Computed values

Within GGA-PBEsol, FeCo₄Mn₈ in C2/m (at a pressure of 8 GPa) (remark: doubtful: the average over energy may be far from the value at the Fermi level itself, and can even change the other way) is found to have a D(E) averaged from about 0.4 eV below to about 0.4 eV above E_F of 1.286 states/eV per atom.

Within mBEEF, AuAg₂In₄ in C2/m (remark: doubtful: it includes the strain energy of another functional's geometry) is found to have a formation energy per atom of -0.16 eV/atom.

Sc₂AlSi₂ in Immm was studied in MACE-MPA-0 (machine-learned potential), where its lowest optical phonon frequency at Γ (imaginary shown as negative) equals 143.8 cm^-1.

Within MS0, In₄N₃P in Cm is found to have a volume per atom of 18.0 Å³ per atom.

In₅AlSb₃As₃ in P3m1 was studied in DFT-LDA, where its calculated bandgap energy equals 0.00 eV.

Within GGA-PBEsol, Mo₂CrRuN₄ in P3m1 is found to have a calculated bandgap energy of 0.00 eV.

Zr₃Co₃Zn₂Hg in Amm2 (-1.5% (001) biaxial strain) was studied in GGA-PBEsol, where its distance from Zr to its farthest first-shell neighbor equals 3.102 Å and its ε_zz (z normal to the (001) plane) equals 2.000 %.

TiCoCu in I4mm was studied in GGA-PBEsol, where its formation energy per atom equals -0.22 eV/atom.